Simulation summary

[LAK with a full core hole on r²SCAN geometries] amorphous phase of In-Ga-Zn-O with 1:1:2 cation stoichiometry, O atom (of those within 4 Å) whose 1s level changes most at an O vacancy (charge +2) (remark: such values missed their lab check; a learned potential made the glass; some sites aren't minima in HSE06; most sites include a lasting rearrangement of the glass): O K-edge absorption centroid (528–548 eV, 1 eV broadening, calibrated to the measured ZnO peak, maximum over 16 sites) = 538.82 eV, site-to-site scatter of the normalized first moment of the O K-edge absorption spectrum (1σ, 16 sites) = 0.22 eV, O K-edge XANES onset energy shift with respect to the same atom in the defect-free host, 16-site average = -0.22 eV, shift in the O K-edge onset energy relative to the same atom in the defect-free structure, lowest value among 16 sites = -1.12 eV, displacement of the oxygen K-edge absorption threshold energy from the same atom's defect-free value, maximum over 16 sites = 0.98 eV, 1σ scatter of the energy shift of the O K-edge XAS onset over 16 sites = 0.48 eV